DFT results

Calculations on Mg migration by the vacancy mechanism in HfO2 (polar orthorhombic, on Hf's site, paired with a vacancy of Hf, charge -6) with RPA+ on r2SCAN's orbitals (remark: The guest and the vacancy have formal charges of one sign, so they may repel, and be kept together only by the definition; this method missed its lab check) yield an E_m along [0 0 1] of 2.41 eV.